rhombohedral YAgAl4Ge2 (space group R-3m, rhombohedral) / r²SCAN / V/N 19.9 Å3/atom
tetragonal LaAg2Al2 (space group I4/mmm, tetragonal) / r²SCAN / V/N 21.5 Å3/atom